At the linear response in LDA level, Zr4Pd2O (Fd-3m) shows a maximum Stoner product Iχ_0 of 0.71. At the linear response in LDA level, Ba₂NiRh (R3m, No. 160) shows a maximum Stoner product Iχ_0 of 0.71. According to linear response in LDA, ScZr (P-6m2, No. 187) has a maximum Stoner product Iχ_0 of 0.79.